Computed values

[r²SCAN+rVV10] monoclinic Tl₃Sr₂PaS₆ (C2/m): electron effective mass along [010] = 23 m_e, effective mass of electrons at an angle of 2° to the crystallographic a axis = 24 m_e, effective mass of electrons at an angle of 2° to the normal of the ab plane = 38 m_e